Calculated properties

| compound | space group | system | experiment | method | result |
|---|---|---|---|---|---|
| Mn2Se3 | R-3 | - | - | DFT (PBEsol) | net spin moment 0.00 μ_B/atom |
| Al₅GaN₆ | R3 | - | - | DFT (PBEsol) | conduction-band effective mass 0.28 m_e |
| In₃SSeTe | Cm | at 4.5 GPa | - | TPSS | calculated min. direct gap 0.440 eV |
| Mo4S7Se | Cm | -0.8% biaxial strain in the (100) plane | - | r2SCAN+D3(BJ) | calculated energy band gap 1.00 eV |
| rock-salt vanadium monocarbide | Fm3̄m | - | formation enthalpy -100.9 kJ/mol (298 K) | DFT (PBE) | E_form -0.51 eV atom⁻¹ |
| LiNaS₂ | P6₃/mmc | +1.5% equibiaxial strain in (0001) | - | DFT (LDA) | calculated energy band gap 0.89 eV |
| NiCu2AuSn2 | I4mm | - | - | DFT (PBEsol) | ρ_calc 10.63 g/cm^3; average nearest-neighbour interatomic distance 2.556 angstrom; a 3.812 angstrom; unit-cell edge length c 13.33 angstrom; Ni-site bond length averaged over the 10 nearest neighbours 2.677 angstrom |
| CdS₃Zn₂ | P3m1 | -1.2% equibiaxial strain in (0001) | - | DFT (PBE) | a 3.905 angstrom; unit-cell edge length c 9.863 angstrom; ρ_calc 4.327 g/cm^3; average nearest-neighbour interatomic distance 2.379 angstrom; shortest center-to-vertex distance in the S coordination polyhedron 2.342 angstrom; longest S bond length in the first coordination shell 2.547 angstrom |